Computed values

clean Rh(111), reaction Ta(NMe2)5 → Ta(NMe2)4* + NMe2* (dissociative adsorption), 0.99 nm² surface cell | r2SCAN+rVV10 (remark: crowded by its periodic images; r2SCAN+rVV10's magnetism here may be an artefact) | QTAIM (Bader) charge of the reacting Ta atom at the transition state 2.35 e | QTAIM (Bader) charge of the reacting N atom at the transition state -1.02 e